Simulation summary

DFT (PBEsol) run on Hf2CuGa in Fm-3m finished: formation enthalpy = -0.30 eV/atom
optB88-vdW run on SrGa2P2 in R-3m finished: formation enthalpy = -0.73 eV/atom
HSE06+D3(BJ) run on Hf2Sn3S4Se6 in P3m1 finished: formation enthalpy = -0.97 eV/atom
TM run on BaCu2P4 in Fddd (remark: doubtful: it includes the strain energy of another functional's geometry) finished: formation enthalpy = -0.26 eV/atom
SOGGA run on Mo3B2 in P4/mbm finished: formation enthalpy = -0.47 eV/atom
PET-MAD-S 1.6 (machine-learned potential) run on ordered Mg0.2Cd0.8Se0.6Te0.4 in R3m finished: formation enthalpy = -0.80 eV/atom
SevenNet-l3i5 (machine-learned potential) run on ordered SrZr0.5Ti0.5N2 in P4mm finished: formation enthalpy = -1.36 eV/atom
DFT (PBEsol) run on Zr3HfCN3 in P4mm finished: formation enthalpy = -1.70 eV/atom
r2SCAN+SOC run on Mg4Pt3AuGa2 in C2 finished: formation enthalpy = -0.73 eV/atom
DFT (PBEsol) run on ordered PtCdS0.5Se1.5 in R3m finished: formation enthalpy = -0.25 eV/atom
DFT (LDA) run on Ni2In-type strontium difluoride finished: formation enthalpy = -4.05 eV/atom; vs expt.: SrF2 (Fm-3m): formation enthalpy -1218 kJ/mol (298 K)
MACE-MPA-0 (machine-learned potential) run on AuInSb2 in P4mm (remark: doubtful: it relaxed to a cell whose proportions differ from the given one's by over 8%) finished: formation enthalpy = 0.09 eV/atom
rev-vdW-DF2 run on SrCaPt2Mg in Imm2 (remark: doubtful: it includes the strain energy of another functional's geometry) finished: formation enthalpy = -0.84 eV/atom
optB88-vdW run on SnMoS4 in Cm finished: formation enthalpy = -0.48 eV/atom
DFT (PBEsol) run on CoCu7 in Fmmm finished: formation enthalpy = 0.08 eV/atom
BLYP run on Mo4IrRh3 in I4/mmm (remark: doubtful: it includes the strain energy of another functional's geometry) finished: formation enthalpy = -0.17 eV/atom
DFT (r2SCAN) run on RhCu in I41/amd finished: formation enthalpy = 0.06 eV/atom
DFT (PBEsol) run on Ni2In in Fd-3m finished: formation enthalpy = -0.05 eV/atom
hybrid DFT (HSE06) run on Bi4S3O4 in Amm2 finished: formation enthalpy = -0.78 eV/atom
DFT (PBEsol) run on YAuOS in Cmme finished: formation enthalpy = -2.00 eV/atom
r2SCAN+D3(BJ) run on K2PbSeTe in P21/m (remark: doubtful: it includes the strain energy of another functional's geometry) finished: formation enthalpy = -0.99 eV/atom
r2SCAN+D4 run on CsRb3AuBr3 in Amm2 finished: formation enthalpy = -1.64 eV/atom
vdW-DF3-opt1 run on Ag3CuIn2 in Pm finished: formation enthalpy = 0.00 eV/atom
r2SCAN+rVV10 run on KTlPb2Br6 in R3 finished: formation enthalpy = -1.38 eV/atom